First-principles data

compound & system & theory & remark & ionization potential [eV] \\
\hline
ZnSn3O4 & 2D sheet & r2SCAN meta-GGA & doubtful & 5.54 \\
WMoS2Se2 & 2D sheet & DFT (PBEsol) & - & 5.50 \\
GaSe & sheet & r2SCAN meta-GGA & - & 6.07 \\
BiSb5Se9 & 2D sheet, uniaxial strain of +0.8% in the sheet plane, transverse to the shortest primitive vector & LAK & - & 5.54 \\
Sn3V2O8 & 2D sheet, in-plane strain: +3.6%, biaxial & r2SCAN+rVV10 & - & 5.93 \\
Zn2PI & sheet, on the lattice of Zn2PBr & DFT (PBEsol) & doubtful & 3.72 \\
SnPtSe4 & sheet & HSE03 & - & 6.01 \\
AlBSb2 & 2D sheet & PBE+D3(BJ) & - & 4.76 \\
HfZr2S6 & 2D sheet & DFT (PBEsol) & - & 6.34 \\
Pb4S3Se & 2D sheet & HSE06 hybrid DFT & doubtful & 4.49 \\
BiSbSTe2 & 2D sheet & DFT (PBE) & doubtful & 5.02 \\
indium(II) selenide (InSe) & 2D sheet & HSE06@PBE & - & 5.82 \\
ZrSSe & 2D sheet & r2SCAN meta-GGA & doubtful & 6.20 \\
SnO & sheet & r2SCAN meta-GGA & - & 5.68 \\
lead monosulfide (PbS) & 2D sheet, at the lattice parameters of PbSe & DFT (PBEsol) & - & 4.82 \\
Hf2TiS5Se & 2D sheet & WC & - & 5.97 \\
HfSnSeS3 & 2D sheet, uniaxial strain of -1.6% in the sheet plane, transverse to the shortest primitive vector & revPBE & - & 6.26 \\
Bi3SbTe6 & sheet, +3.2% biaxial strain in its plane & r2SCAN meta-GGA & doubtful & 5.62 \\
ZrSn3S8 & sheet, -0.75% uniaxial strain in its plane, at right angles to a shortest lattice vector & PBE0@PBE & - & 7.62 \\
moly disulfide (MoS2) & 2D sheet, uniaxial strain of +2% parallel to the shortest primitive vector, no Poisson relaxation & DFT-LDA & - & 6.08 \\
GeSSe & 2D sheet, in-plane strain: +2%, biaxial & PBE+D3(BJ) & doubtful & 6.16 \\
BaBrI & 2D sheet & r2SCAN meta-GGA & doubtful & 7.48 \\
Y2Te2Se & sheet & DFT (PBE) & - & 5.56 \\
PbSnS2 & 2D sheet, in-plane strain: +1.5%, biaxial & WC & doubtful & 5.00 \\
GeSnSe4 & 2D sheet & HSE06 hybrid DFT & - & 6.34 \\
Sn2PtSSe5 & 2D sheet, in-plane strain: +4.5%, biaxial & DFT-LDA & doubtful & 6.25 \\
HfZrSn4S12 & sheet, +2% uniaxial strain along a shortest lattice vector & DFT (PBE) & - & 6.78 \\
lithium bromide (LiBr) & 2D sheet & PBE+D4 & - & 7.31 \\
tungsten(IV) sulfide (WS2) & 2D sheet & r2SCAN meta-GGA & - & 5.92 \\
platinum disulphide (PtS2) & 2D sheet & DFT (PBE) & - & 6.36 \\
Y2OSe2 & 2D sheet, at the lattice parameters of Bi2OSe2 & DFT (PBE) & - & 4.76 \\
Sb2Te2Se & 2D sheet & DFT (PBE) & - & 4.94 \\